First-principles data

Q: What does SCAN+rVV10 give for Pd2Si [I4/mmm, #139] (+2.25% shear deformation between [100] and [001]) (remark: doubtful)?
A: The mean Fermi velocity is 8.377 10⁵ m/s.

Task: estimate the HISS result for CuIn2Pd [P-6m2, #187] (remark: doubtful).
Answer: mean Fermi velocity 9.384 10⁵ m/s

Task: estimate the TPSS result for L10 AuCu (+0.8% strain applied along the [110] axis) (remark: doubtful).
Answer: mean Fermi velocity 9.523 10⁵ m/s

Task: estimate the PBEsol result for AuIn2Ni [P3m1, #156] (remark: doubtful).
Answer: mean Fermi velocity 5.435 10⁵ m/s

Q: What does LDA give for Hf2MnRh [P4/mmm, #123] (remark: doubtful)?
A: The mean Fermi velocity is 4.041 10⁵ m/s.

Q: What does PBEsol give for VPt3 [Pm-3m] (+2% biaxial strain in the (001) plane) (remark: doubtful)?
A: The mean Fermi velocity is 2.449 10⁵ m/s.

Task: estimate the LDA result for VTe2 [R3m] (at 1 GPa).
Answer: mean Fermi velocity 2.121 10⁵ m/s

Task: estimate the WC result for AuCuIn2 [P3m1, #156] (remark: doubtful).
Answer: mean Fermi velocity 8.187 10⁵ m/s

Q: What does r2SCAN give for CdPd3 [Pm-3m, #221] (remark: doubtful)?
A: The mean Fermi velocity is 3.415 10⁵ m/s.

Task: estimate the r2SCAN result for Ir2Mo [P6/mmm, #191] (at the lattice parameters of MoNi2) (remark: doubtful).
Answer: mean Fermi velocity 7.002 10⁵ m/s

Q: What does WC give for B11 AgTi [P4/nmm, #129] (remark: doubtful)?
A: The mean Fermi velocity is 2.447 10⁵ m/s.

Task: estimate the r2SCAN result for Nb2CrRu [Fm-3m] (remark: doubtful).
Answer: mean Fermi velocity 4.049 10⁵ m/s

Q: What does SCAN+rVV10 give for Ba2SnZn [Imm2, #44]?
A: The mean Fermi velocity is 3.005 10⁵ m/s.

Task: estimate the HSE06 result for RhTa [Cmmm, #65].
Answer: mean Fermi velocity 5.994 10⁵ m/s

Task: estimate the MS2 result for YP [Pm-3m] (remark: doubtful).
Answer: mean Fermi velocity 4.059 10⁵ m/s

Q: What does PBEsol give for CoIr2Zr [P4/mmm, #123] (-3.6% (100) biaxial strain, out-of-plane dimension fixed)?
A: The mean Fermi velocity is 4.447 10⁵ m/s, the energy relative to the unstrained cell is 79.50 meV/atom and the mean in-plane stress, positive in tension is -26.52 GPa.

Q: What does HSE06 give for SrZnSn [P-6m2] (remark: doubtful)?
A: The mean Fermi velocity is 4.465 10⁵ m/s.

Q: What does HSE06 give for Au2InSn [P4/mmm, #123] (remark: doubtful)?
A: The mean Fermi velocity is 11.01 10⁵ m/s.

Q: What does r2SCAN+SOC give for BaIrLa2 [R-3m, #166] (remark: doubtful)?
A: The mean Fermi velocity is 2.940 10⁵ m/s.

Q: What does HSE12s give for Ti [P6/mmm] (+1% uniaxial strain along [0001], other dimensions held)?
A: The mean Fermi velocity is 2.123 10⁵ m/s, the energy relative to the unstrained cell is 1.774 meV/atom and the uniaxial stress, positive in tension is 3.206 GPa.

Q: What does r2SCAN give for anti-CdI2-type CTa2 (+1.12% shear deformation between [1-100] and [0001]) (remark: doubtful)?
A: The mean Fermi velocity is 4.575 10⁵ m/s.

Q: What does PBEsol give for CuSc3 [Pm-3m, #221]?
A: The mean Fermi velocity is 1.325 10⁵ m/s.

Q: What does GW (G0W0 from PBE) give for ordered Hf0.5Zr0.5N [P-6m2, #187] (remark: doubtful)?
A: The mean Fermi velocity is 6.287 10⁵ m/s.

Q: What does LDA give for InMo [P4/nmm, #129] (remark: doubtful)?
A: The mean Fermi velocity is 4.889 10⁵ m/s.